Computed values

Q: What does r2SCAN ΔSCF on r2SCAN+rVV10 geometries give for an N atom (in a molecule with no bond to the surface; bonded to 2 C and Ta; N-C 1.45 Å, N-Ta 2.04 Å; one of 4 alike) of intact adsorbed Ta(NMe2)5 on (0001) surface of β-Si3N4 with NH2 and NH coverages of 6.0 and 6.0 nm⁻² (adsorbed at an areal density of 0.67/nm²) (remark: its lab check passed, but had no case like this)?
A: The N 1s binding energy (referenced to the vacuum level of the adsorbate-free surface, calibrated to one measured line) is 401.96 eV, the N 1s binding energy shift relative to the substrate peak is 1.54 eV, the initial-state N 1s chemical shift referenced to the substrate signal is 1.32 eV and the N 1s final-state shift vs. the substrate line is 0.22 eV.

Q: What does r2SCAN ΔSCF on r2SCAN+rVV10 geometries give for an N atom (in C2H6N; bonded to 2 C, and to Si of the surface) of reacted HfCp(NMe2)3 (split into C9H17FHfN2 (with F from the slab, with no bond to the surface) and C2H6N (on Si)) on silicon (100) surface in the 2×1 reconstruction with one fluorine atom bonded to each dimer atom (adsorbed at an areal density of 0.85/nm²) (remark: its lab check passed, but had no case like this; other products may be lower)?
A: The N 1s binding energy (referenced to the vacuum level of the adsorbate-free surface, calibrated to one measured line) is 403.99 eV.